First-principles data

With BEEF-vdW on rescaled rev-vdW-DF2 geometries, we obtain for one palladium atom replacing a host atom 5.2 Å beneath the (100) face of ferromagnetic nickel (remark: the same calculation in rev-vdW-DF2 missed its lab check on pure metals) a reaction energy for substituting Pd for Ni, consuming solid Pd and forming ferromagnetic solid Ni of 0.27 eV.
Calculations on a Ga atom (neighbours O at 1.81, 1.87, 1.88 and 1.89 Å; nearest metal Ga at 2.95 Å; 4.23 Å from the defect) at an O vacancy holding one H (charge 0; as H on metal; the missing O was bonded to 3 Ga; nearest metals Ga at 1.8 Å, Ga at 2.1 Å, Ga at 2.1 Å, In at 3.2 Å and Ga at 3.4 Å) in a-InGaO (In:Ga = 1:5) with HSE06 on r2SCAN geometries (remark: not checked against measurements; a learned potential made the glass; it may ionize in a larger cell; this method's Ga and In couplings were 30 to 70% too small in two measured radicals; the isotropic part lacks core polarization; this form is never the stable one in HSE06) yield a ⁶⁹Ga Fermi-contact hyperfine constant of 87.0 MHz, a ⁶⁹Ga hyperfine tensor eigenvalue closest to zero of 85.0 MHz, a ⁶⁹Ga hyperfine tensor eigenvalue of second-largest magnitude of 85.0 MHz and a ⁶⁹Ga hyperfine coupling A_zz (largest-magnitude principal value) of 92.0 MHz.
With optB86b-vdW on r2SCAN geometries, we obtain for Cu diffusing by the vacancy mechanism in OsAl [Pm3̄m] (Al-substitutional, in a pair with V_Al, rich limits at Δμ_i = 0 or zero vacancy formation energy, whichever is reached first, without other compounds) (remark: the same calculation in r2SCAN missed its lab check; an upper bound; a lower path may be missing; diffusion in real samples may be far faster) an activation energy for diffusion including vacancy formation in the osmium-rich limit of 5.15 eV and an activation energy for diffusion including vacancy formation in the aluminum-rich limit of 5.88 eV.
With RPBE//r2SCAN+rVV10, we obtain for the reaction O-AlMeCl* + O3 → O-AlCl(OOOMe)* (oxidant's insertion; following O-H* + AlMe2Cl → O-AlMeCl* + CH4; the grafted Al is bonded to one O and one OH of the surface) on α-cristobalite SiO2(101) with 4.9 single silanols per nm² (1.63 nm² cell) (remark: not checked against measurements) an E_ads of the unreacted molecule (negative = bound) of 0.13 eV and a product energy referenced to the separated reactants of -2.54 eV.
With rev-vdW-DF2, we obtain for AlH(CH3)2 adsorbed on Al-terminated γ-TiAl(110) precovered with 7.3 I per nm² (1.37 nm² cell) (remark: this method missed its lab check on clean surfaces; the surface itself rearranges; the layer rearranges into a lower form than its reference; an adsorbed state may be short-lived; the layer has a lower arrangement that the search missed; the search may have missed a lower arrangement of the layer; may include a further rebuilding of the surface; it binds differently on the clean surface) an adsorption energy difference from the bare surface (positive if weaker) of 0.52 eV.
Calculations on the reaction Si2H6* → SiH3SiH2* + H* on Si-terminated PtSi(011) (axes b < a < c) precovered with 3.8 CH3 per nm² (A = 1.58 nm²) with harmonic transition-state theory on optB88-vdW//rev-vdW-DF2 (remark: the same calculation in rev-vdW-DF2 missed its lab check on clean surfaces' barriers) yield a lg(k_fwd/s⁻¹) at 200 °C of 8.7, a lg(k_fwd/s⁻¹) at 300 °C of 9.3, a lg(k_fwd/s⁻¹) at 400 °C of 9.6 and a log10 of the backward rate constant in site⁻¹ s⁻¹ at 300 °C and unit coverages of -0.3.
With DD-PBE0 on HSE06 geometries, we obtain for a Cu dopant on a Hf site (Cu_Hf) in hafnium silicate [I4₁/amd] (charge -1, spin 1, about C2v symmetry, nucleus: O with 1 Si at 1.63 Å, 1 Cu at 2.00 Å and 1 Hf at 2.14 Å, 2.0 Å from the atom with the most spin, mean of 2 alike) a Fermi contact hyperfine coupling a_iso of ¹⁷O of -30.6 MHz, an anisotropic part b of the ¹⁷O hyperfine interaction (A∥ = a_iso + 2b) of -21.1 MHz, a C_Q(¹⁷O) of 5.55 MHz and a Voronoi atomic spin population ρ of 0.237 electrons.
With ωB97M-V//r2SCAN+rVV10 with a CCSD(T) cluster correction, we obtain for the reaction SiH2Cl2(g) + H* → SiH2Cl* + HCl(g) (exchange with a surface group; the molecule's Si atom gives one of its own H atoms to the leaving group, and takes the surface's) at a surface Sn atom next to Ge on H-terminated Ge(001)-(2×1) (surface supercell of 2.56 nm²) (remark: not checked against measurements) an E_ads of the unreacted molecule (negative = bound) of -0.34 eV, a net reaction energy including product desorption, from separated reactants to separated products of 0.46 eV, a reaction energy from separated reactants to adsorbed products, before desorption of 0.19 eV and an energy cost of desorbing the gaseous product from the surface of 0.27 eV.
Calculations on a S dopant on an O site (S_O) in HZO [Pc] (at an O site coordinated by 2 Hf and 1 Zr (mean distance 2.11 Å), magnetic moment 0 μB in charge state +4 and 1 μB in charge state +3, metastable configuration in charge state +4) with DD-r2SCAN (remark: it has rearranged away from the named sites; one charge is never the lowest (negative U); such barriers missed their lab check, and real ones can be far lower) yield a ΔE_b for electron capture, q = +4 (classical, from potential energy curves along the configuration coordinate) of 2.08 eV and a Marcus barrier for electron capture in charge state +4 of 0.54 eV.
With optB86b-vdW on r2SCAN geometries, we obtain for W on Si's site in Mo3Si [Pm-3n] (remark: not checked against measurements) a heat of solution of tungsten (references: bulk W and bulk Si) of 2.19 eV.
Calculations on the reaction Ru(dmpd)2(g) + H2(g) → Ru(s) + 2 Hdmpd(g) (Hdmpd: 2,4-dimethyl-1,3-pentadiene, dmpd: 2,4-dimethylpentadienyl) with r2SCAN+rVV10//rev-vdW-DF2 (remark: this method missed its lab check, putting depositions too far uphill) yield an electronic energy change of the reaction, ΔE of -1.20 eV, a reaction free energy at 200 °C with each gas at 1 bar of -1.61 eV, a reaction free energy at 300 °C with each gas at 1 bar of -1.74 eV and a reaction free energy at 400 °C with each gas at 1 bar of -1.85 eV.
Calculations on a Zn atom (bonded to 4 O; 3.03 Å from the defect) at an O vacancy (charge +2; the missing O was bonded to 1 Ga and 2 Zn; nearest metals Zn at 2.2 Å, Ga at 2.7 Å, Zn at 2.8 Å, Zn at 3.0 Å and Ga at 3.5 Å) in a-InGaZnO₄ obtained at a quenching rate of 3 K ps⁻¹ with r2SCAN (remark: such values missed their lab check; a learned potential made the glass; includes a lasting rearrangement of the glass) yield a ⁶⁷Zn C_Q of 28.8 MHz and a quadrupolar asymmetry parameter η_Q of 0.13.